{"formula": "low-density a-InGaZnO₄ model with ρ = 5.24 g·cm⁻³", "case": "O atom (bonded to 2 In and 1 Zn; 3.06 Å from the defect) at interstitial H (charge -1; as H on metal; nearest metals Ga at 1.6 Å, In at 2.7 Å, Ga at 2.7 Å, Ga at 2.9 Å and Zn at 2.9 Å)", "xc": "HSE06 on r²SCAN geometries", "remark": "such values missed their lab check; a learned potential made the glass; usually not the lowest form at this charge", "¹⁷O NMR quadrupolar coupling parameter C_Q [MHz]": 4.58}
{"formula": "In₂O₃ in the amorphous state", "case": "O atom (bonded to 3 In at 2.04 to 2.15 Å), defect-free, quenched sample 2", "xc": "r²SCAN", "remark": "such values missed their lab check; a learned potential made the glass", "¹⁷O NMR quadrupolar coupling parameter C_Q [MHz]": 5.14, "asymmetry parameter η of the electric field gradient tensor": 0.31}
{"formula": "amorphous InGaO_x (In/Ga = 3/1)", "case": "O atom (bonded to 3 In and 1 Ga at 1.92 to 2.41 Å), defect-free, quenched sample 4", "xc": "LAK on r²SCAN geometries", "remark": "such values missed their lab check; a learned potential made the glass", "¹⁷O NMR quadrupolar coupling parameter C_Q [MHz]": -3.79}
{"formula": "amorphous mixed oxide of indium, gallium and zinc in the atomic proportions 4:2:3", "case": "O atom (bonded to 2 In and 2 Zn; 3.50 Å from the defect) at interstitial H (charge -1; as a hydroxyl; nearest metals Zn at 2.3 Å, Ga at 2.5 Å, Zn at 2.6 Å, In at 2.8 Å and Zn at 2.9 Å)", "xc": "r²SCAN", "remark": "such values missed their lab check; a learned potential made the glass; it may ionize in a larger cell; metals trap two of the electrons, and in HSE06 such forms are almost never as stable as charge +1; includes a lasting rearrangement of the glass", "¹⁷O NMR quadrupolar coupling parameter C_Q [MHz]": 4.34, "asymmetry parameter η of the electric field gradient tensor": 0.26}
{"formula": "amorphous mixed oxide of indium, gallium and zinc in the atomic proportions 1:1:4", "case": "O atom (bonded to 3 Ga at 1.87 to 1.92 Å), defect-free, quenched sample 3", "xc": "LAK on r²SCAN geometries", "remark": "such values missed their lab check; a learned potential made the glass", "¹⁷O NMR quadrupolar coupling parameter C_Q [MHz]": 5.15}
{"formula": "amorphous InGaO_x (In/Ga = 1/5)", "case": "O atom (bonded to 4 Ga; to 3 Ga without the defect; 3.50 Å from the defect) at an O vacancy holding one H (charge -1; as H on metal; the missing O was bonded to 3 Ga; nearest metals Ga at 1.6 Å, In at 1.8 Å, Ga at 2.1 Å, Ga at 3.1 Å and Ga at 3.4 Å)", "xc": "HSE06 on r²SCAN geometries", "remark": "such values missed their lab check; a learned potential made the glass; metals trap two of the electrons, and in HSE06 such forms are almost never as stable as charge +1", "¹⁷O NMR quadrupolar coupling parameter C_Q [MHz]": 2.64}
{"formula": "amorphous mixed oxide of indium, gallium and zinc in the atomic proportions 2:2:1", "case": "O atom (bonded to 1 In, 2 Ga and 1 Zn at 1.87 to 2.23 Å), defect-free, quenched sample 4", "xc": "r²SCAN", "remark": "such values missed their lab check; a learned potential made the glass", "¹⁷O NMR quadrupolar coupling parameter C_Q [MHz]": 3.29, "asymmetry parameter η of the electric field gradient tensor": 0.12}
{"formula": "amorphous mixed oxide of indium, gallium and zinc in the atomic proportions 3:1:2", "case": "O atom (neighbours Zn at 1.94 Å (which has 4 O), In at 2.16 Å (7 O), In at 2.20 Å (6 O), In at 2.20 Å (7 O); 3.12 Å from the defect) at an O vacancy holding one H (charge +1; as H on metal; the missing O was bonded to 2 In, 1 Ga and 1 Zn; nearest metals Zn at 1.8 Å, In at 2.0 Å, In at 2.1 Å, Ga at 2.8 Å and Ga at 3.5 Å)", "xc": "LAK on r²SCAN geometries", "remark": "such values missed their lab check; a learned potential made the glass", "¹⁷O NMR quadrupolar coupling parameter C_Q [MHz]": 1.16, "asymmetry parameter η of the electric field gradient tensor": 0.54}
{"formula": "amorphous mixed oxide of indium, gallium and zinc in the atomic proportions 4:1:1", "case": "O atom (bonded to 3 In at 2.06 to 2.09 Å) (the lower in coupling of 2 such), defect-free, quenched sample 1", "xc": "r²SCAN with semicore states", "remark": "such values missed their lab check; a learned potential made the glass", "¹⁷O NMR quadrupolar coupling parameter C_Q [MHz]": 3.37}
{"formula": "amorphous InZnO_x (In/Zn = 5/1)", "case": "O atom (neighbours In at 2.05 Å (which has 4 O), In at 2.06 Å (6 O), In at 2.07 Å (6 O); 2.53 Å from the defect) at interstitial H (charge -1; as H on metal; nearest metals Zn at 1.6 Å, In at 1.9 Å, In at 2.9 Å, Zn at 3.1 Å and In at 3.5 Å)", "xc": "HSE06 on r²SCAN geometries", "remark": "such values missed their lab check; a learned potential made the glass; usually not the lowest form at this charge", "¹⁷O NMR quadrupolar coupling parameter C_Q [MHz]": 5.93, "asymmetry parameter η of the electric field gradient tensor": 0.07}
{"formula": "amorphous GaZnO_x (Ga/Zn = 2/1)", "case": "O atom (bonded to 3 Ga; 3.27 Å from the defect) at an O vacancy holding two H (charge 0; as two H on metals; the missing O was bonded to 3 Ga; nearest metals Ga at 1.6 Å, Ga at 2.2 Å, Ga at 3.1 Å, Zn at 3.2 Å and Ga at 3.3 Å)", "xc": "LAK on r²SCAN geometries", "remark": "such values missed their lab check; a learned potential made the glass", "¹⁷O NMR quadrupolar coupling parameter C_Q [MHz]": 4.31}
{"formula": "amorphous mixed oxide of indium, gallium and zinc in the atomic proportions 2:1:1", "case": "O atom (bonded to 2 In and 1 Ga; 2.83 Å from the defect) at an O vacancy (charge 0; the missing O was bonded to 1 In and 2 Ga; nearest metals In at 1.5 Å, Ga at 1.7 Å, Ga at 2.8 Å, Zn at 3.2 Å and Zn at 3.3 Å)", "xc": "LAK on r²SCAN geometries", "remark": "such values missed their lab check; a learned potential made the glass", "¹⁷O NMR quadrupolar coupling parameter C_Q [MHz]": -3.76}
{"formula": "amorphous GaZnO_x (Ga/Zn = 1/1)", "case": "O atom (bonded to 1 Ga and 3 Zn; 2.91 Å from the defect) at an O vacancy (charge +2; the missing O was bonded to 2 Ga and 2 Zn; nearest metals Ga at 1.8 Å, Ga at 2.4 Å, Zn at 2.5 Å, Zn at 2.8 Å and Zn at 2.8 Å)", "xc": "r²SCAN", "remark": "such values missed their lab check; a learned potential made the glass; includes a lasting rearrangement of the glass", "¹⁷O NMR quadrupolar coupling parameter C_Q [MHz]": -2.23, "asymmetry parameter η of the electric field gradient tensor": 0.25}
{"formula": "amorphous mixed oxide of indium, gallium and zinc in the atomic proportions 1:1:2", "case": "O atom (bonded to 4 Zn; 3.18 Å from the defect) at an O vacancy (charge 0; the missing O was bonded to 2 Ga and 1 Zn; nearest metals Ga at 1.6 Å, Ga at 1.6 Å, Zn at 2.4 Å, Zn at 3.2 Å and Zn at 3.6 Å)", "xc": "LAK on r²SCAN geometries", "remark": "such values missed their lab check; a learned potential made the glass", "¹⁷O NMR quadrupolar coupling parameter C_Q [MHz]": -2.50}
{"formula": "amorphous mixed oxide of indium, gallium and zinc in the atomic proportions 3:1:1", "case": "O atom (bonded to 3 In at 2.05 to 2.09 Å), defect-free, quenched sample 2", "xc": "LAK on r²SCAN geometries", "remark": "such values missed their lab check; a learned potential made the glass", "¹⁷O NMR quadrupolar coupling parameter C_Q [MHz]": 3.23}
{"formula": "amorphous InZnO_x (In/Zn = 1/1)", "case": "O atom (bonded to 3 In and 1 Zn; 3.34 Å from the defect) at an O vacancy (charge 0; the missing O was bonded to 1 In and 3 Zn; nearest metals In at 1.5 Å, Zn at 1.7 Å, Zn at 2.4 Å, Zn at 2.4 Å and In at 3.4 Å)", "xc": "LAK on r²SCAN geometries", "remark": "such values missed their lab check; a learned potential made the glass", "¹⁷O NMR quadrupolar coupling parameter C_Q [MHz]": 1.97}
{"formula": "amorphous mixed oxide of indium, gallium and zinc in the atomic proportions 2:3:1", "case": "O atom (bonded to 1 In, 2 Ga and 1 Zn at 1.90 to 2.50 Å), defect-free, quenched sample 1", "xc": "r²SCAN with semicore states", "remark": "such values missed their lab check; a learned potential made the glass", "¹⁷O NMR quadrupolar coupling parameter C_Q [MHz]": 3.32}
{"formula": "amorphous mixed oxide of indium, gallium and zinc in the atomic proportions 5:1:3", "case": "O atom (bonded to 3 In and 1 Zn; 2.64 Å from the defect) (the lower in coupling of 2 such) at an O vacancy holding one H (charge +1; as H on metal; the missing O was bonded to 3 In and 1 Ga; nearest metals Ga at 1.8 Å, In at 2.2 Å, In at 2.3 Å, In at 2.3 Å and In at 3.4 Å)", "xc": "HSE06 on r²SCAN geometries", "remark": "such values missed their lab check; a learned potential made the glass", "¹⁷O NMR quadrupolar coupling parameter C_Q [MHz]": -3.10}
{"formula": "amorphous In-Ga oxide (In:Ga = 1:1)", "case": "O atom (bonded to 4 In; 3.72 Å from the defect) (the higher in coupling of 2 such) at interstitial H (charge -1; as a hydroxyl; nearest metals In at 2.7 Å, In at 2.7 Å, Ga at 2.9 Å, In at 3.0 Å and In at 3.0 Å)", "xc": "HSE06 on r²SCAN geometries", "remark": "such values missed their lab check; a learned potential made the glass; metals trap two of the electrons, and in HSE06 such forms are almost never as stable as charge +1", "¹⁷O NMR quadrupolar coupling parameter C_Q [MHz]": -1.29}
{"formula": "amorphous mixed oxide of indium, gallium and zinc in the atomic proportions 1:3:6", "case": "O atom (of a hydroxyl; neighbours Zn at 2.04 Å (which has 5 O), Zn at 2.09 Å (4 O), In at 2.15 Å (6 O); H at 1.028 Å; 1.03 Å from the defect) at interstitial H (charge +1; as a hydroxyl; nearest metals Zn at 2.5 Å, Zn at 2.7 Å, In at 2.7 Å, Zn at 2.7 Å and Ga at 2.8 Å)", "xc": "HSE06 on r²SCAN geometries", "remark": "such values missed their lab check; a learned potential made the glass; includes a lasting rearrangement of the glass; the sign means little, as η is near 1", "¹⁷O NMR quadrupolar coupling parameter C_Q [MHz]": 3.96, "asymmetry parameter η of the electric field gradient tensor": 0.75}
{"formula": "amorphous In-Ga-Zn oxide (In:Ga:Zn = 1:2:1)", "case": "O atom (bonded to 2 In and 2 Ga; 3.93 Å from the defect) at an O vacancy (charge 0; the missing O was bonded to 1 In, 2 Ga and 1 Zn; nearest metals Ga at 1.6 Å, In at 1.7 Å, Ga at 2.5 Å, Zn at 2.6 Å and In at 3.8 Å)", "xc": "r²SCAN", "remark": "such values missed their lab check; a learned potential made the glass; the sign means little, as η is near 1", "¹⁷O NMR quadrupolar coupling parameter C_Q [MHz]": 2.30, "asymmetry parameter η of the electric field gradient tensor": 0.93}
{"formula": "amorphous GaZnO_x (Ga/Zn = 1/2)", "case": "O atom (bonded to 2 Ga and 1 Zn; 2.70 Å from the defect) at interstitial H (charge +1; as a hydroxyl; nearest metals Ga at 2.4 Å, Zn at 2.5 Å, Zn at 2.5 Å, Zn at 2.6 Å and Zn at 2.8 Å)", "xc": "r²SCAN", "remark": "such values missed their lab check; a learned potential made the glass; includes a lasting rearrangement of the glass", "¹⁷O NMR quadrupolar coupling parameter C_Q [MHz]": 4.20, "asymmetry parameter η of the electric field gradient tensor": 0.31}
{"formula": "amorphous mixed oxide of indium, gallium and zinc in the atomic proportions 10:1:1", "case": "O atom (bonded to 3 In and 1 Ga; 2.68 Å from the defect) at interstitial H (charge -1; as H on metal; nearest metals In at 1.8 Å, In at 2.0 Å, Ga at 3.2 Å, In at 3.3 Å and Zn at 3.5 Å)", "xc": "LAK on r²SCAN geometries", "remark": "such values missed their lab check; a learned potential made the glass; usually not the lowest form at this charge", "¹⁷O NMR quadrupolar coupling parameter C_Q [MHz]": 2.84}
{"formula": "amorphous InZnO_x (In/Zn = 1/2)", "case": "O atom (bonded to 2 In and 2 Zn; 2.86 Å from the defect) at an O vacancy (charge +2; the missing O was bonded to 3 In and 1 Zn; nearest metals In at 2.3 Å, Zn at 2.5 Å, In at 2.7 Å, In at 3.2 Å and In at 3.3 Å)", "xc": "LAK on r²SCAN geometries", "remark": "such values missed their lab check; a learned potential made the glass", "¹⁷O NMR quadrupolar coupling parameter C_Q [MHz]": 3.02}